Crystal & Symmetry & Functional & Result \\
\hline
monoclinic Na1 Ni2 O6 Te1 & C2, no. 5 & r²SCAN+U & largest local moment 1.69 μB; μ_0M_s 0.00 T; energetic preference for ferromagnetism over the lowest-lying alternative ordering -2 meV per magnetic atom \\
triclinic molybdenum chloride (MoCl₄) & P-1, no. 2 & r²SCAN+U+rVV10 & largest local moment 1.43 μB; μ_0M_s 0.00 T; energetic preference for ferromagnetism over the lowest-lying alternative ordering -3 meV per magnetic atom \\
orthorhombic magnesium iron indium sulfide (MgFeInS₄) & Imma, no. 74 & r2SCAN meta-GGA & largest local moment 3.80 μB; μ_0M_s 0.00 T; energetic preference for ferromagnetism over the lowest-lying alternative ordering -86 meV per magnetic atom \\
triclinic cobalt vanadium oxide (Co₂VO₅) & P-1, no. 2 & GGA-PBE & largest local moment 0.35 μB; μ_0M_s 0.16 T; Fermi-level spin polarization magnitude 88 %; energetic preference for ferromagnetism over the lowest-lying alternative ordering 3 meV per magnetic atom \\
CrRuRhSb & F-43m & r2SCAN meta-GGA & largest local moment 3.15 μB; μ_0M_s 0.77 T; Fermi-level spin polarization magnitude 94 %; energetic preference for ferromagnetism over the lowest-lying alternative ordering 99 meV per magnetic atom \\
rhombohedral Fe1 O6 Pb2 Sb1 & R3, no. 146 & r2SCAN meta-GGA & largest local moment 3.87 μB; μ_0M_s 0.00 T; energetic preference for ferromagnetism over the lowest-lying alternative ordering -54 meV per magnetic atom \\
orthorhombic neptunium manganese boride (NpMnB₄) & Cmmm, no. 65 & r2SCAN meta-GGA & largest local moment 2.87 μB; μ_0M_s 0.00 T; Fermi-level spin polarization magnitude 0.0 %; energetic preference for ferromagnetism over the lowest-lying alternative ordering -17 meV per magnetic atom \\
cubic CeNi₄Sn intermetallic & F-43m, no. 216 & r2SCAN meta-GGA & largest local moment 0.30 μB; μ_0M_s 0.11 T; Fermi-level spin polarization magnitude 11 %; energetic preference for ferromagnetism over the lowest-lying alternative ordering 7 meV per magnetic atom \\